Calculated properties

- monoclinic ZrO2 (P21/c), Nb on Zr's site next to a vacancy of O, charge -2, spin 1/2, on the O site with 4 Zr at a mean 2.21 Å, about C1 symmetry, nucleus: Zr with 6 O at 2.02 to 2.35 Å, 3.13 Å from the atom with the most spin: hybrid DFT (HSE06) (remark: hardly checked against measurements for such a metal; the isotropic part is numerically unsure by about 3 MHz; the isotropic part lacks core polarization) ⁹¹Zr principal hyperfine coupling constant of smallest magnitude 6.18 MHz, ⁹¹Zr principal hyperfine coupling constant of intermediate magnitude 8.38 MHz, ⁹¹Zr principal hyperfine coupling constant of largest magnitude 10.1 MHz